Simulation summary

With rVV10, we obtain for CO₂ (P4₂/mnm, No. 136) a compression modulus of 10 GPa. Experiment gives CO2 (Pa-3) a bulk modulus of 6.35 GPa (150 K, adiabatic).

Calculations on CoIr2Pd3 (R32) with GGA-PBEsol yield a D_calc of 15.32 g cm⁻³, a mean nearest-neighbour (NN) spacing of 2.675 angstrom, an a of 4.639 angstrom, a lattice parameter c of 13.30 angstrom and a mean Ir-site bond distance (CN = 12) of 2.692 angstrom.